DFT results

At the HSE06 ΔSCF on r²SCAN geometries level, the (B_Si + Ge_Si) complex in Si (charge -1, atom: Ge with 1 B at 2.15 Å and 3 Si at 2.42 Å, part of the defect) (remark: such values missed their lab check; one k-point can split like atoms by about 0.3 eV) shows a core-level Ge 2p binding-energy shift (relative to Ge on Si's site at charge 0) of -0.40 eV. According to r²SCAN ΔSCF, N_Ge in Ge (at the measured lattice, charge -1, atom: Ge with 1 N at 1.94 Å and 3 Ge at 2.44 to 2.53 Å, 1.9 Å from the defect) (remark: such values missed their lab check; one k-point can split like atoms by about 0.3 eV) has a core-level Ge 2p binding-energy shift (relative to the perfect crystal) of 0.27 eV, an initial-state part of the Ge 2p shift (relative to the perfect crystal) of 0.15 eV and a final-state (screening) part of the Ge 2p shift (relative to the perfect crystal) of 0.12 eV.